Computed values

ωB97M-V//ωB97X-D3(BJ) predicts that AsH2⁺ → H⁺ + AsH in the gas phase (remark: not checked against measurements) has an energy of dissociation at 0 K of 7.08 eV.